compound; method; energy change in the hop [eV]
silicon atom jump along Si(0)-Si(III)-O at the interface between Si(001) and SiO₂ (model A, entry 1, with Si-Si distance 2.39 Å and Si-O-Si angle 118°) under an applied strain of +3.2%; r2SCAN (CP2K, relaxed, arrangements: 3); 1.56